ordered Cd$_{0.4}$Zn$_{0.6}$O (R$\bar{3}$m, no. 166), Mg-on-Zn substitution (site 1 of 2), on 1 of 12 sublattice sites | r2SCAN+rVV10 | substitutional energy: -2.82 eV